First-principles data

Within DD-RSH-CAM, H at an interstitial site in zinc-blende AlAs [F-43m, cubic] (remark: this method missed its lab check) is found to have a highest stable charge state of 1 e and a lowest stable charge state q of -1 e.
Within DD-RSH-CAM, Br on the N site in wurtzite GaN [P6_3mc, hexagonal] (remark: a further charge may be stable) is found to have a highest stable charge state of 2 e and a lowest stable charge state q of 0.00 e.